| compound | symmetry | system | lab value | method | formation enthalpy [eV/atom] |
|---|---|---|---|---|---|
| SrPtSn2Sb | I4mm | - | - | r2SCAN | -0.67 |
| VFeB$_{2}$ | Pmma | - | - | r2SCAN | -0.56 |
| SrGa2Ge2 | P-3m1 | - | - | r2SCAN | -0.39 |
| AgCuCl$_{4}$ | P2/c | - | - | r²SCAN+D4 | -0.59 |
| VOF$_{2}$ | Cc | - | - | r²SCAN+U | -2.85 |
| Cu$_{2}$BeO$_{3}$ | I-4m2 | - | - | r2SCAN | -1.46 |
| CaZnGa | P-6m2 | - | - | r2SCAN | -0.47 |
| RbCuVS$_{4}$ | I-4 | - | - | r2SCAN | -0.91 |
| NaLiLa$_{2}$O$_{4}$ | I-4m2 | - | - | r2SCAN | -2.89 |
| Ti2Ge3O10 | P1 | - | - | r2SCAN | -2.39 |
| LaZnPb | P6$_{3}$/mmc | - | - | r2SCAN | -0.66 |
| La$_{2}$ZnSb$_{4}$ | P-4m2 | - | - | r²SCAN+rVV10 | -0.95 |
| SrLu2O4 | Cmcm | - | - | r²SCAN+U | -3.69 |
| Li$_{2}$TiSiO$_{5}$ | P-1 | - | - | r2SCAN | -2.90 |
| Rb$_{3}$W$_{2}$Cl$_{9}$ | R3m | - | Rb3W2Cl9 (phase not stated): formation enthalpy -2477 kJ/mol, or -1.834 eV/atom (298 K, combustion and solution calorimetry) | PBE | -1.36 |
| Na$_{5}$Au$_{3}$ | I4/mcm | - | - | r2SCAN | -0.28 |
| TiCuAl | Amm2 | ISPIN = 1 | - | r2SCAN | -0.29 |
| NiV$_{3}$S$_{6}$ | P-1 | - | - | r2SCAN | -1.01 |
| Rb$_{2}$NaCrF$_{5}$ | I4/mmm | - | - | r²SCAN+U+rVV10 | -2.92 |
| UTc$_{2}$C$_{2}$ | P-3m1 | - | - | r2SCAN | -0.12 |
| TiBF | Cmcm | - | - | PBE | -1.69 |
| (POCl3)(Cl2) | Pc | - | - | r²SCAN+D4 | -0.94 |
| cubic K2LiAlF6 | Fm-3m | - | - | r2SCAN | -3.49 |
| LiCuAl$_{2}$S$_{4}$ | I-4 | - | - | PBE | -1.05 |